First-principles data

Formula & Space group & Functional & Modulus of rigidity (G) [GPa] & Young's modulus of elasticity [GPa] & lab value \\
\hline
TlYS$_{2}$ & R$\bar{3}$m & r²SCAN+rVV10 & 30 & 76 & - \\
bismuth monoselenide & R$\bar{3}$m & r²SCAN+D4 & 12 & 31 & - \\
SrYScHf2N5 & P63mc, No. 186 & DFT (r2SCAN) & 142 & 342 & - \\
Mg3WN4 & Pmc21 & r²SCAN+rVV10 & 65 & 168 & - \\
Sr$_{2}$CaGeI$_{2}$ & C2/m & r²SCAN+rVV10 & 15 & 38 & - \\
Cs$_{2}$Sc$_{6}$Te$_{9}$ & P$\bar{6}$2m & r²SCAN+rVV10 & 19 & 47 & - \\
dimolybdenum nitride & Cmcm & DFT (r2SCAN) & 125 & 333 & Mo2N (fcc, Fm-3m): Young's modulus = 401 GPa (film, nanoindentation) \\
NiAs-type manganese antimonide & - & DFT (r2SCAN) & 35 & 86 & - \\
LiAgGa$_{2}$O$_{4}$ & Pc & DFT (r2SCAN) & 35 & 93 & - \\
ordered BaGe$_{0.5}$Si$_{1.5}$ & Pnma & DFT (r2SCAN) & 21 & 52 & - \\
CuSi$_{2}$N$_{3}$ & Cmc2$_{1}$ & DFT (r2SCAN) & 103 & 248 & - \\
AlAsO3 & P6322 & r²SCAN+rVV10 & 37 & 92 & - \\
Pd$_{6}$In$_{2}$B & Fm$\bar{3}$m & DFT (r2SCAN) & 37 & 102 & - \\
CuTa$_{16}$Mo$_{7}$O$_{48}$ & P1 & r²SCAN+U & 61 & 156 & - \\
CsBaCaH$_{3}$S & P4/nmm & DFT (r2SCAN) & 17 & 41 & - \\
V2B2C & R-3m & DFT (r2SCAN) & 209 & 496 & - \\